{"formula": "Y₂ZnPbBi", "sg": "No. 160", "xc": "r²SCAN", "density [g/cm3]": 8.01, "energy relative to competing phases [meV per atom]": 80, "atomization energy per atom [eV atom⁻¹]": 3.66, "density of states at the Fermi energy [per eV per atom]": 0.40}